{"formula": "InAl₄P₃As₂", "sg": "Imm2, orthorhombic", "xc": "DD-r2SCANH", "calculated direct gap E_g,dir [eV]": 2.596}
{"formula": "MgScCu₂Ag₂", "sg": "Imm2, orthorhombic", "xc": "WC", "electronic DOS in a window of about ±0.4 eV centered on the Fermi energy [states/eV per atom]": 0.536}
{"formula": "Zn₂Sn₂As₃Sb", "sg": "C2, monoclinic", "case": "-0.8% isotropic strain within the (001) plane", "xc": "DFT-r2SCAN", "strain energy E_s [meV atom⁻¹]": 1.121, "mean in-plane normal stress in the tension-positive convention [GPa]": -0.852}
{"formula": "RuNi₃Si₂", "sg": "P4mm, tetragonal", "xc": "MACE-MPA-0 (machine-learned potential)", "volume per atom [A^3/atom]": 11.8}
{"formula": "TiNbC2", "sg": "R-3m", "xc": "DFT (LDA)", "volume per atom [A^3/atom]": 10.4}
{"formula": "AlB₂P₂As", "sg": "I-4m2, tetragonal", "xc": "SevenNet-l3i5 (machine-learned potential)", "bulk elastic modulus [GPa]": 137}
{"formula": "Sn₂Pb₃Si₃", "sg": "Cmm2, orthorhombic", "case": "-1% isotropic strain within the (001) plane", "xc": "DFT-r2SCAN", "volume per atom [A^3/atom]": 30.7}
{"formula": "BaSiCl₅F", "sg": "I4mm, tetragonal", "xc": "DFT-r2SCAN", "volume per atom [A^3/atom]": 32.5}
{"formula": "Ta₄Rh₄Ga₂BiSb", "sg": "I-4, tetragonal", "xc": "DFT-r2SCAN", "softest optical mode frequency at q = 0 (negative if unstable) [cm-1]": 94.27}
{"formula": "BaSeBr", "sg": "Immm, orthorhombic", "xc": "PBEsol+D3(BJ)", "mean clamped-ion dielectric constant": 3.900, "isotropically averaged refractive index n(λ → ∞)": 1.975}
{"formula": "ordered Mg₀.₅Zn₀.₅O", "sg": "I4₁/amd, tetragonal", "case": "uniaxial [001] strain of -2.4%", "xc": "PET-MAD-S 1.6 (machine-learned potential)", "strain energy E_s [meV atom⁻¹]": 3.293, "uniaxial stress (tension positive) [GPa]": -4.813}
{"formula": "Cd₆HgS₆Se", "sg": "R3m, rhombohedral", "xc": "DFT-PBEsol", "elastic stiffness constant C13 [GPa]": 42.66, "elastic stiffness constant C33 [GPa]": 93.70, "elastic stiffness constant C44 [GPa]": 14.62, "isotropic Poisson ratio (VRH)": 0.370, "aggregate compressional wave velocity V_P [km/s]": 3.913, "transverse sound velocity v_t of the polycrystalline aggregate [km/s]": 1.778}
{"formula": "Mg₂Cd₂Te₃S", "sg": "Cm, monoclinic", "xc": "DFT-PBEsol", "average electron effective mass [mₑ]": 0.14}
{"formula": "HfSn3S3Se5", "sg": "P3m1", "case": "+1.5% uniaxial strain along [11-20], other dimensions held", "xc": "r2SCAN+D3(BJ)", "calculated direct gap E_g,dir [eV]": 1.201}
{"formula": "FrCdCl₃", "sg": "P6₃/mmc, hexagonal", "xc": "r2SCAN-L", "remark": "doubtful", "orientationally averaged effective hole mass (harmonic average) [mₑ]": 1.504}
{"formula": "Ba2YAg5S6", "sg": "C2/m", "case": "+0.5% biaxial strain in the (010) plane", "xc": "DFT-PBEsol", "softest optical mode frequency at q = 0 (negative if unstable) [cm-1]": 36.18, "mean clamped-ion dielectric constant": 7.719, "isotropically averaged refractive index n(λ → ∞)": 2.778}
{"formula": "ordered Ti₀.₅Hf₀.₅C", "sg": "R-3m, rhombohedral", "xc": "DFT-r2SCAN", "volumetric mass density [g/cm^3]": 9.170, "average nearest-neighbor distance ⟨d_NN⟩ [Å]": 2.229, "unit cell dimension a [Å]": 3.182, "c-axis lattice parameter [Å]": 15.51, "average of the 6 shortest interatomic distances from the Hf site [Å]": 2.282}
{"formula": "Hf₂NbC₂N", "sg": "I4mm, tetragonal", "xc": "PET-OMAD-S (machine-learned potential)", "elastic stiffness constant C44 [GPa]": 127.6, "isotropic Poisson ratio (VRH)": 0.231, "aggregate compressional wave velocity V_P [km/s]": 6.338, "transverse sound velocity v_t of the polycrystalline aggregate [km/s]": 3.749, "θ_D^el [K]": 547.0}
{"formula": "HfZrPd₂Cu₂Al₂", "sg": "P-4m2, tetragonal", "xc": "PET-OMAD-S (machine-learned potential)", "elastic stiffness constant C44 [GPa]": 39.64, "isotropic Poisson ratio (VRH)": 0.401, "aggregate compressional wave velocity V_P [km/s]": 4.529, "transverse sound velocity v_t of the polycrystalline aggregate [km/s]": 1.841, "θ_D^el [K]": 249.0}
{"formula": "In₂Ga₂AlAs₅", "sg": "I-4m2, tetragonal", "case": "+1.6% isotropic strain within the (001) plane", "xc": "PET-OMat-S (machine-learned potential)", "remark": "without LO-TO splitting", "highest optical phonon frequency at Γ [cm-1]": 338}
{"formula": "ScCu2In", "sg": "Fm-3m", "case": "on the lattice of GdCu2In", "xc": "DFT-PBEsol", "softest optical mode frequency at q = 0 (negative if unstable) [cm-1]": 81.14}
{"formula": "TiNb₂Sn", "sg": "P4₂/mmc, tetragonal", "xc": "optB88-vdW", "electronic DOS in a window of about ±0.2 eV centered on the Fermi energy [states/eV per atom]": 1.606}
{"formula": "Rb₂LiRhBr₆", "sg": "P-3m1, trigonal", "xc": "DFT-r2SCAN", "formation energy [eV per atom]": -1.52}
{"formula": "Zr₂PdN", "sg": "R3m, rhombohedral", "xc": "DFT-PBEsol", "electronic DOS in a window of about ±0.2 eV centered on the Fermi energy [states/eV per atom]": 0.650, "average Fermi velocity [10⁵ m/s]": 2.978, "Voigt–Reuss–Hill shear modulus [GPa]": 62.29, "Young's modulus E in the Hill approximation [GPa]": 167.2, "elastic stiffness constant C11 [GPa]": 255.6, "elastic stiffness constant C12 [GPa]": 138.0}